First-principles data

adsorbed CH on N/Ti-terminated TiN(100) | rev-vdW-DF2 | shortest C-N distance (adsorbate C, surface N) 1.41 angstrom | shortest C-Ti distance (adsorbate C, surface Ti) 2.19 angstrom | adsorbate C–H bond length 1.11 angstrom
CO adsorbed on θ-TaN(0001), with a full layer of NH in the places of the next N, coverage 1.12 per nm², intact | r2SCAN+rVV10 (remark: an idealized termination; a bond of the surface opens) | shortest adsorbate–surface C–N distance 1.22 angstrom | largest-magnitude change in C-O bond length on adsorption (signed) 0.042 angstrom
CF2 adsorbed on GaN(0001), with NH2 on three in four of the top Ga atoms and NH3 on the rest, coverage 0.95 per nm², intact | r2SCAN+rVV10 (remark: the slab has an unscreened polarization field; at best metastable, as a reacted form is lower in r2SCAN+rVV10) | shortest adsorbate–surface C–N distance 1.52 angstrom | minimum H-bond length, surface N-H···F (H···acceptor distance) 1.84 angstrom | largest-magnitude change in C-F bond length on adsorption (signed) 0.136 angstrom